First-principles data

CCSD(T) with measured sublimation enthalpies predicts that the reaction Ru(acac)2(CO)2(g) + 2 CH3CH2OH(g) → Ru(s) + 2 CH3CHO(g) + 9/2 C2H4(g) + 3 CO2(g) (acac: acetylacetonate) has a ΔH_298K for the reaction of 3.03 eV.
CCSD(T) with measured sublimation enthalpies predicts that the reaction Ir(CH2CHCHCH2)Cp(g) + 7/2 H2(g) → Ir(s) + 9/2 C2H4(g) has a ΔH_298K for the reaction of -0.22 eV.
CCSD(T) with measured sublimation enthalpies gives the reaction 4/3 AlH3(N(CH3)3)(g) + MoCl4(g) → Mo(s) + 4/3 AlCl3(g) + 4/3 N(CH3)3(g) + 2 H2(g) a ΔH_298K for the reaction of -4.66 eV.
CCSD(T) with measured sublimation enthalpies and rev-vdW-DF2's formation energy of the solid gives the reaction Ni(PF₃)₄(g) + 2 SiH₂I₂(g) → NiSi₂(s) + 4 PF₃(g) + 4 HI(g) a ΔH_298K for the reaction of 2.82 eV.
ωB97M(2) with measured sublimation enthalpies gives the reaction Rh(C2H4)2Cp(g) + 15/2 HCHO(g) → Rh(s) + 2 C2H4(g) + 15/2 CO(g) + 5 CH4(g) (remark: the same calculation in ωB97M-V missed its lab check) a ΔH_298K for the reaction of -5.06 eV.
ωB97M-V with measured sublimation enthalpies and rev-vdW-DF2's formation energy of the solid gives the reaction 5 MoO2Br2(g) + 4 Si2Cl6(g) + 17 H2(g) → Mo5Si3(s) + 5 SiBr2Cl2(g) + 14 HCl(g) + 10 H2O(g) (remark: this method missed its lab check) a ΔH_298K for the reaction of -5.80 eV.